First-principles data

Calculations on [Zr(NCS)(OH)₃(H₂O)₂](aq) (distorted octahedral, singlet, ligand bound by 1 N; ligand, in any protonation state: thiocyanate) with ωB97M-V/SMD//B3LYP-D4 with no outer waters yield a Wiberg bond index between Zr and the ligand N atom of 0.47, a smallest Wiberg bond order among the Zr–OH bonds of 0.84, a max. WBI(Zr–OH) of 0.90 and a Wiberg bond index for Zr–O(aqua) of 0.28.